trigonal PbCdSe₂ (P3m1) was studied in LDA (remark: doubtful), where its mean electron effective mass equals 0.35 electron masses.
rhombohedral Mg₂LaBiO₆ (R3̄) was studied in HISS, where its mean electron effective mass equals 0.58 electron masses.
cubic K₄Ba₄As₃P (P4̄3m) was studied in r²SCAN, where its mean electron effective mass equals 0.27 electron masses.
Within r²SCAN+D3(BJ), orthorhombic Be₄Se₃O (Amm2) is found to have a mean electron effective mass of 0.41 electron masses.
triclinic CuHg₂GaTeSe₂S (P1) was studied in HSE, where its mean electron effective mass equals 0.06 electron masses.
Within GGA-PBEsol, trigonal Na₂LiRhH₆ (P3̄m1) is found to have a mean electron effective mass of 0.56 electron masses.
Within optB88-vdW, monoclinic In₄Se₃S₃ (Cm) (remark: doubtful) is found to have a mean electron effective mass of 0.35 electron masses.
Within r²SCAN-L, rhombohedral TiSiC₂ (R3m) is found to have a mean electron effective mass of 0.76 electron masses.
AlAsO4 (Cmmm) was studied in r²SCAN, where its mean electron effective mass equals 0.33 electron masses.
tetragonal RbNaCdTe₂ (I4̄m2) was studied in r²SCAN+D4, where its mean electron effective mass equals 0.19 electron masses.
Within HSE, Rb2K3NaO2Te (Pmm2) is found to have a mean electron effective mass of 0.47 electron masses.
CsAlC2S6 (R-3) was studied in mTASK (remark: doubtful), where its mean electron effective mass equals 0.88 electron masses.
triclinic PbSi₃Ge₈ (P1) was studied in HSE (remark: doubtful), where its mean electron effective mass equals 0.13 electron masses.
triclinic HgZn₄TeS₄ (P1) was studied in r²SCAN, where its mean electron effective mass equals 0.15 electron masses.
Within r²SCAN, monoclinic PbZn₃SSe₃ (Cm) is found to have a mean electron effective mass of 0.27 electron masses.
Within TM, triclinic ScAsSSe₃ (P1) is found to have a mean electron effective mass of 0.62 electron masses.